Formula & Method & Remark & Result \\
\hline
glassy La$_2$O$_3$–Nb$_2$O$_5$–ZrO$_2$–Bi$_2$O$_3$ (25 mol% La$_2$O$_3$, 21.9 mol% Nb$_2$O$_5$, 43.8 mol% ZrO$_2$, 9.4 mol% Bi$_2$O$_3$) & r2SCAN+rVV10 & a learned potential made the glass & average Bi Born effective charge Z* 4.09 e; average La Born effective charge Z* 4.36 e; average Nb Born effective charge Z* 5.67 e; average O Born effective charge Z* -2.57 e; average Zr Born effective charge Z* 5.16 e \\
amorphous Al$_{0.8}$Sc$_{0.2}$O$_{0.83}$N$_{0.447}$ & r2SCAN+rVV10 & a learned potential made the glass & average Al Born effective charge Z* 2.68 e; average N Born effective charge Z* -2.43 e; average O Born effective charge Z* -2.12 e; average Sc Born effective charge Z* 3.45 e \\
amorphous (SiO$_2$)$_{0.451}$(La$_2$O$_3$)$_{0.22}$(HfO$_2$)$_{0.329}$ & r2SCAN+rVV10 & a learned potential made the glass & average Hf Born effective charge Z* 4.69 e; average La Born effective charge Z* 4.09 e; average O Born effective charge Z* -2.17 e; average Si Born effective charge Z* 3.32 e \\
amorphous Hf$_{0.91}$Sc$_{0.09}$O$_{1.212}$N$_{0.495}$ & r2SCAN+rVV10 & a learned potential made the glass & average Hf Born effective charge Z* 4.88 e; average N Born effective charge Z* -3.23 e; average O Born effective charge Z* -2.63 e; average Sc Born effective charge Z* 3.84 e \\
amorphous Si$_{15}$B$_{17}$N$_{38}$H$_{30}$ (at.%, 1.950 g/cc) & r2SCAN+rVV10 & a learned potential made the glass & average B Born effective charge Z* 1.87 e; average H Born effective charge Z* 0.03 e; average N Born effective charge Z* -1.97 e; average Si Born effective charge Z* 2.81 e \\
amorphous Ge19Te47Se34 & r2SCAN+rVV10 & a learned potential made the glass & average Ge Born effective charge Z* 2.50 e; average Se Born effective charge Z* -1.52 e; average Te Born effective charge Z* 0.09 e \\
amorphous (ZrO$_2$)$_{0.407}$(HfO$_2$)$_{0.294}$(Nb$_2$O$_5$)$_{0.13}$(SrO)$_{0.169}$ & r2SCAN+rVV10 & a learned potential made the glass & average Hf Born effective charge Z* 4.95 e; average Nb Born effective charge Z* 5.65 e; average O Born effective charge Z* -2.45 e; average Sr Born effective charge Z* 2.72 e; average Zr Born effective charge Z* 5.09 e \\
amorphous Zn43Sn40Hf17 oxide & r2SCAN+rVV10 & a learned potential made the glass & average Hf Born effective charge Z* 4.94 e; average O Born effective charge Z* -2.18 e; average Sn Born effective charge Z* 4.07 e; average Zn Born effective charge Z* 2.21 e \\
amorphous (ZnO)$_{0.79}$(SiO$_2$)$_{0.21}$ & r2SCAN+rVV10 & a learned potential made the glass & average O Born effective charge Z* -1.89 e; average Si Born effective charge Z* 3.15 e; average Zn Born effective charge Z* 2.06 e \\
amorphous Ge$_{29}$Sb$_{12}$Se$_{37}$S$_{22}$ & r2SCAN+rVV10 & a learned potential made the glass & average Ge Born effective charge Z* 2.40 e; average S Born effective charge Z* -1.87 e; average Sb Born effective charge Z* 2.77 e; average Se Born effective charge Z* -1.62 e \\